r2SCAN, against HSE06's band edges gives interstitial C in AgZn3InS5 in P1 a defect's donor level, below the conduction-band bottom of 1.31 eV, a defect's acceptor level, above the valence-band top of 1.73 eV and a defect's deepest level, from the nearer band edge of 1.10 eV.

r2SCAN, against HSE06's band edges predicts that Ag$_{i}$ in Hf$_3$GeO$_8$ in I$\bar{4}$2m has a defect's donor level, below the conduction-band bottom of 1.89 eV, a defect's acceptor level, above the valence-band top of 4.50 eV and a defect's deepest level, from the nearer band edge of 1.89 eV.

r2SCAN, against HSE06's band edges predicts that S$_{i}$ in Y$_3$Si$_6$N$_{11}$ in P4bm has a defect's donor level, below the conduction-band bottom of 2.72 eV, a defect's acceptor level, above the valence-band top of 2.59 eV and a defect's deepest level, from the nearer band edge of 1.71 eV.

a hydrogen-like model (on r2SCAN's band mass) gives Cu$_{i}$ in Cu$_2$HgSnSe$_2$S$_2$ in C2 (remark: a hydrogen-like estimate) a defect's donor level, below the conduction-band bottom of 0.00 eV and a defect's deepest level, from the nearer band edge of 0.00 eV.

r2SCAN, against HSE06's band edges predicts that N$_{i}$ in triclinic bismuth orthoniobate has a defect's donor level, below the conduction-band bottom of 2.23 eV, a defect's acceptor level, above the valence-band top of 1.82 eV and a defect's deepest level, from the nearer band edge of 1.82 eV.

a hydrogen-like model (on r2SCAN+rVV10's band mass) gives Mg$_{i}$ in hexagonal GST147 (remark: a hydrogen-like estimate) a defect's donor level, below the conduction-band bottom of 0.00 eV and a defect's deepest level, from the nearer band edge of 0.00 eV.

a hydrogen-like model (on r2SCAN's band mass) predicts that Be$_{i}$ in Gd2S3-type yttrium(III) oxide (remark: a hydrogen-like estimate) has a defect's donor level, below the conduction-band bottom of 0.02 eV and a defect's deepest level, from the nearer band edge of 0.06 eV.

r2SCAN, against HSE06's band edges predicts that Ta$_{W}$ in monoclinic yttrium oxytungstate has a defect's donor level, below the conduction-band bottom of 3.86 eV, a defect's acceptor level, above the valence-band top of 1.16 eV and a defect's deepest level, from the nearer band edge of 1.16 eV.

a hydrogen-like model (on r2SCAN's band mass) predicts that Ge on In's site in ZnIn2GeN4 in I-42m (remark: a hydrogen-like estimate) has a defect's donor level, below the conduction-band bottom of 0.01 eV and a defect's deepest level, from the nearer band edge of 0.01 eV.

r2SCAN+rVV10, against HSE06's band edges predicts that P$_{i}$ in Si$_2$Se in Cmcm has a defect's donor level, below the conduction-band bottom of 0.45 eV, a defect's acceptor level, above the valence-band top of 0.31 eV and a defect's deepest level, from the nearer band edge of 0.19 eV.

r2SCAN+rVV10, against HSE06's band edges predicts that Rh on Ni's site in O1-NiO2 in P-3m1 has a defect's donor level, below the conduction-band bottom of 1.69 eV, a defect's acceptor level, above the valence-band top of 1.69 eV, a defect's deepest level, from the nearer band edge of 0.79 eV, a peak of the defect's emission of 1.62 eV and a defect's classical barrier to capture of 8.94 eV.

r2SCAN, against HSE06's band edges gives Mg$_{i}$ in Cu$_2$HgSiTeS$_3$ in Cm a defect's donor level, below the conduction-band bottom of 0.32 eV and a defect's deepest level, from the nearer band edge of 0.32 eV.